First-principles data

Task: estimate the transition-state theory on r2SCAN+rVV10 result for WF6 adsorbed on a full inhibitor layer of (dimethylamino)trimethylsilane (bound by SiMe3(NMe2) + H* → SiC3H9* + C2H7N; 2.7 per nm²) on amorphous Al2O3 with 7.2×10¹⁴ OH/cm² (1.11 nm² cell, gas at 10 Pa) (remark: not checked against measurements; one patch of a glass that a learned potential made; the slab has a lower form; with estimated vibrations).
Answer: log10(θ) at adsorption-desorption equilibrium for the intact molecule, 400 °C, reactions ignored -9.1

Q: What does transition-state theory on r2SCAN+rVV10 give for the reaction C4H9S* → C4H8 + SH* at a full inhibitor layer of butanethiol (bound by BuSH → C4H9S* + H*; 4.4 per nm²) on bare NiSi(010), in the setting Pnma, whose b is the shortest axis (1.13 nm² cell) (remark: this method missed its lab check on layers' densities and losses; the slab has a lower form; with estimated vibrations)?
A: The Arrhenius activation energy of the forward reaction at 250 °C is 1.38 eV, the log10 A_fwd (pre-exponential in s⁻¹, T = 250 °C) is 13.5, the common logarithm of the forward-reaction rate coefficient in s⁻¹ at 250 °C is 0.2, the decadic logarithm of the reverse reaction rate constant, k in s⁻¹, at 250 °C is 8.8, the Arrhenius activation energy of the gaseous product's desorption step, 250 °C is 0.56 eV and the log10 of the pre-exponential of the product desorption step in s⁻¹ at 250 °C is 17.1.